DFT results

- Nb6SbAl (Pm-3), on the lattice of Nb6WAl: r²SCAN N(E) within ~0.2 eV of EF 1.264 states/eV per atom